Relaxed structures from a DFT study of the reaction Ir(CH2CHCH2)3* → Ir(CH2CHCH2)2(CH2CHCH)* + H* on Ir(211) precovered with 7.7 NH per nm²

They can include metastable forms and reference structures, such as a clean host or a free molecule. Learned potentials proposed many of the starting structures, and made any amorphous part.

A slab (H14Ir120N14), relaxed in rev-vdW-DF2 with the first 60 atoms held:
148
Lattice="13.643 0 0 -2.7286 13.3674 0 0 0 25" pbc="T T F"
Ir 6.822 0 6
Ir -0.273 1.337 6
Ir 6.276 2.674 6
Ir -0.819 4.01 6
Ir 5.73 5.347 6
Ir -1.364 6.684 6
Ir 5.184 8.02 6
Ir -1.91 9.357 6
Ir 4.639 10.694 6
Ir -2.456 12.031 6
Ir 2.183 0.446 6.788
Ir 8.732 1.782 6.788
Ir 1.637 3.119 6.788
Ir 8.186 4.456 6.788
Ir 1.091 5.792 6.788
Ir 7.64 7.129 6.788
Ir 0.546 8.466 6.788
Ir 7.094 9.803 6.788
Ir 0 11.139 6.788
Ir 6.549 12.476 6.788
Ir 11.187 0.891 7.575
Ir 4.093 2.228 7.575
Ir 10.642 3.565 7.575
Ir 3.547 4.901 7.575
Ir 10.096 6.238 7.575
Ir 3.002 7.575 7.575
Ir 9.55 8.912 7.575
Ir 2.456 10.248 7.575
Ir 9.004 11.585 7.575
Ir 1.91 12.922 7.575
Ir 0 0 8.363
Ir 6.549 1.337 8.363
Ir -0.546 2.674 8.363
Ir 6.003 4.01 8.363
Ir -1.091 5.347 8.363
Ir 5.457 6.684 8.363
Ir -1.637 8.02 8.363
Ir 4.912 9.357 8.363
Ir -2.183 10.694 8.363
Ir 4.366 12.031 8.363
Ir 9.004 0.446 9.151
Ir 1.91 1.782 9.151
Ir 8.459 3.119 9.151
Ir 1.364 4.456 9.151
Ir 7.913 5.792 9.151
Ir 0.819 7.129 9.151
Ir 7.367 8.466 9.151
Ir 0.273 9.803 9.151
Ir 6.822 11.139 9.151
Ir -0.273 12.476 9.151
Ir 4.366 0.891 9.938
Ir 10.914 2.228 9.938
Ir 3.82 3.565 9.938
Ir 10.369 4.901 9.938
Ir 3.274 6.238 9.938
Ir 9.823 7.575 9.938
Ir 2.729 8.912 9.938
Ir 9.277 10.248 9.938
Ir 2.183 11.585 9.938
Ir 8.732 12.922 9.938
Ir 6.811 0.001 10.727
Ir 13.353 1.333 10.703
Ir 6.265 2.67 10.722
Ir 12.816 4.008 10.688
Ir 5.706 5.337 10.723
Ir 12.269 6.687 10.699
Ir 5.162 8.015 10.697
Ir 11.726 9.347 10.691
Ir 4.619 10.699 10.712
Ir 11.176 12.031 10.708
Ir 6.551 12.483 11.443
Ir 2.169 0.437 11.461
Ir 8.721 1.776 11.485
Ir 1.625 3.113 11.474
Ir 8.168 4.441 11.478
Ir 1.068 5.79 11.46
Ir 7.616 7.125 11.46
Ir 0.536 8.478 11.48
Ir 7.084 9.774 11.525
Ir -0.019 11.145 11.49
Ir 9.569 8.92 12.241
Ir 11.177 0.887 12.29
Ir 4.066 2.217 12.299
Ir 10.64 3.56 12.265
Ir 3.54 4.9 12.284
Ir 10.065 6.24 12.259
Ir 3 7.586 12.282
Ir 2.46 10.251 12.266
Ir 9.003 11.585 12.29
Ir 1.907 12.908 12.312
Ir 13.605 0.003 13.131
Ir 6.473 1.319 13.106
Ir 13.08 2.722 13.107
Ir 5.903 4 13.135
Ir -1.081 5.356 13.095
Ir 5.38 6.702 13.11
Ir -1.617 8.018 13.103
Ir 4.898 9.351 13.056
Ir 11.446 10.643 13.069
Ir 4.298 11.999 13.133
Ir 1.877 1.805 13.783
Ir 1.302 4.454 13.77
Ir 0.835 7.144 13.771
Ir 0.217 9.77 13.84
Ir 6.771 11.133 13.796
Ir 7.937 5.844 13.935
Ir -0.35 12.453 13.925
Ir 7.371 8.594 13.972
Ir 9.046 0.4 14.133
Ir 8.482 3.158 14.18
Ir 11.062 2.273 14.62
Ir 10.485 5.043 14.57
Ir 3.148 6.269 14.623
Ir 9.922 7.54 14.561
Ir 2.749 8.797 14.61
Ir 9.371 10.281 14.644
Ir 4.357 0.926 14.728
Ir 3.711 3.508 14.717
N 6.479 6.996 14.749
Ir 2.159 11.599 14.75
Ir 8.827 12.895 14.68
N 1.045 0.305 14.814
N 7.52 1.51 14.786
N 6.976 4.31 14.791
N 5.363 12.12 14.819
N 0.243 11.124 15.33
N 8.677 8.667 15.613
N 10.362 0.735 15.703
H 7.049 1.284 15.679
N 9.894 3.535 15.682
H 6.553 4.33 15.728
H 6.093 6.902 15.696
H 4.915 12.104 15.746
H 0.632 0.241 15.753
N 2.981 10.165 15.872
N 3.804 5.06 15.95
N 9.393 11.622 16.044
N 2.653 13.132 16.001
N 3.872 2.172 16.155
H -0.148 11.028 16.276
H 8.376 8.586 16.591
H 3.678 10.319 16.611
H 10.095 0.718 16.696
H 9.676 3.481 16.683
H 3.512 5 16.933
H 2.173 13.06 16.915
H 4.482 2.342 16.971
H 8.968 11.509 16.975
